{"formula": "AlGa₂P₂As", "sg": "P3m1", "case": "-3.6% equibiaxial strain in (0001), other strain components zero", "xc": "PBEsol+D3(BJ)", "calculated energy band gap [eV]": 0.94}